Calculated properties

harmonic transition-state theory on RPBE//rev-vdW-DF2 run on the reaction (CH3)3CNH2* → CH3C(CH2)(CH3)NH2* + H* on Ir(111) precovered with 7.8 CO per nm², 1.03 nm² cell (remark: the layer rearranges into a higher form than its reference, and a lower one may exist; may be too fast, as any rise to the separated fragments isn't counted; the reactant is unbound in this method, so this means little) finished: log10 of the forward rate constant in s⁻¹ (200 °C) = -2.5, log10 of the forward rate constant in s⁻¹ (300 °C) = 0.1, log10 of the forward rate constant in s⁻¹ (400 °C) = 2.0